Simulation summary

[HSE06 ΔSCF on r2SCAN geometries] wurtzite GaN [P63mc], Rh on Ga's site, charge +2, atom: N with 1 Rh at 1.92 Å and 3 Ga at 2.02 Å, 1.9 Å from the defect (remark: such values missed their lab check): N 1s binding energy shift with respect to the pristine bulk = 1.74 eV
[r2SCAN on r2SCAN+rVV10 geometries] Fe on the Hf sublattice at the 180° domain boundary on (010) in polar orthorhombic Hf₀.₅Zr₀.₅O₂ (Pca2_1, No. 29), Pbca-like DW, reversed tetragonal mode, in-register polar layers, c-layered cations, q = -1, defect at nonpolar parent position (0, 0, 0), A_DW = 53 Å² per defect, DW motion via the through-cation-plane O path (remark: not checked against measurements; uncorrected for its images' field, which can attract the wall): E_b (wall step through the defect, easier direction) = 0.801 eV, energy barrier for the domain wall to step through the defect in the harder direction = 0.846 eV, highest overall energy barrier for domain-wall motion past the defect in the easier direction = 0.850 eV, overall energy barrier for the domain wall to pass the defect, harder direction = 0.854 eV